DFT results

Task: estimate the MS0 result for Y2In2Ge2N [I4/mmm] (remark: doubtful: it includes the strain energy of another functional's geometry).
Answer: formation energy -0.4 eV per atom

Q: What does DFT-HSE06 give for orthorhombic Zr2N2Te [Immm]?
A: The formation energy is -1.6 eV per atom.

Task: estimate the DFT (LDA) result for HfPtVS6 [P312] (remark: doubtful: it includes the strain energy of another functional's geometry).
Answer: formation energy -1.0 eV per atom

Task: estimate the PET-OMat-S (machine-learned potential) result for monoclinic Zn2Co [C2/m].
Answer: formation energy 0.0 eV per atom